According to SG4, Nb3ZnIn2 [P4/mmm] has an elastic stiffness constant C44 of 97.32 GPa, a Poisson's ratio (Voigt–Reuss–Hill average) of 0.320, a longitudinal sound speed in the polycrystalline material of 5.084 km/s, a speed of sound (shear waves, polycrystal) of 2.615 km/s and a Debye temperature from elastic constants of 334.1 K.